Calculated properties

HSE06 on r²SCAN geometries predicts that an In atom (neighbours O at 2.06, 2.07, 2.24, 2.25 and 2.42 Å; H at 1.95 Å; nearest metal In at 3.12 Å; 1.95 Å from the defect) at an O vacancy holding two H (charge +2; as one H on metal and a hydroxyl; the missing O was bonded to 2 In and 2 Zn; nearest metals In at 2.1 Å, In at 2.2 Å, Zn at 2.6 Å, Zn at 3.1 Å and Zn at 3.2 Å) in amorphous 2:1:3 indium-gallium-zinc oxide (remark: such values missed their lab check, which had only other elements; a learned potential made the glass) has a ¹¹⁵In C_Q of 291 MHz and a quadrupole asymmetry parameter η of 0.25. HSE06-D3(BJ)//r²SCAN+rVV10 predicts that the etch step (*O)3Si(OH) + H2O(g) + H2O(g) → (*O)2Si(OH)2 + *OH + H2O(g) (H2O breaking the Si-O back bond, with a second H2O as the proton's relay) on α-cristobalite SiO₂ (101) slab, NH₂ coverage 4.9 nm⁻² (computational cell spanning 1.63 nm² in the surface plane) (remark: r2SCAN+rVV10 missed its lab check on barriers; a lower path may exist; the surface is metastable, as it has a lower form) has an intrinsic activation barrier (referenced to the adsorbed reactants) of 1.81 eV, a barrier height relative to the separated reactants of 0.65 eV and an E_a,rev (from adsorbed products) of 0.44 eV. DFT (r2SCAN) predicts that Ti substituting for Si at the (112)[11̄0] Σ3 symmetric tilt grain boundary in fluorite-type CoSi₂ (Si substitutional site, 3.4 Å off the boundary plane, 1 solute/1.04 nm²) (remark: not checked against measurements) has a solute binding energy relative to a substitutional site in bulk CoSi₂, negative if bound of -0.19 eV. r²SCAN + one-dimensional multiphonon theory with HSE06 coupling gives N on O's site next to Sn on In's site in InGaZnO4 (P2/m) (with its cations ordered, on the In site with 6 O neighbours at a mean 2.19 Å and the O site with 3 In + 1 Zn neighbours at a mean 2.12 Å, net spin 2 μB at charge +2 and 1 μB at charge +1, in a metastable form at charge +1) (remark: one charge is never the lowest (negative U); the pair isn't bound at some charges; one charge would lose its carrier to a band; from an extrapolated curve; other routes probably dominate; depends on where the coupling is taken; such values missed their lab check badly, and real capture can be far faster) a direct non-radiative multiphonon capture cross-section for electrons at 300 K, defect initially in charge state +2 of 8.1e-22 cm².